Calculated properties

r2SCAN+rVV10 run on C10H30N4NiO6 in P-1, triclinic finished: effective mass of electrons = 43.00 m_0
r²SCAN run on Pb(N3)Br in Pnma, orthorhombic finished: effective mass of electrons = 0.75 m_0
r2SCAN+U run on NaCrF4 in P2_1/c, monoclinic finished: effective mass of electrons = 2.40 m_0
r²SCAN run on dysprosium sesquioxide in Ia-3, cubic finished: effective mass of electrons = 0.51 m_0
r2SCAN+U+rVV10 run on Cs2VCl4F2 in C2/m, monoclinic finished: effective mass of electrons = 30.00 m_0
r2SCAN+rVV10 run on CsRbIn2Cl4 in P2/m finished: effective mass of electrons = 0.53 m_0
r²SCAN run on Ba2PrSbO6 in Fm-3m, cubic finished: effective mass of electrons = 0.40 m_0
r2SCAN+U+rVV10 run on vacancy-ordered double perovskite Rb2MoBr6 finished: effective mass of electrons = 1.70 m_0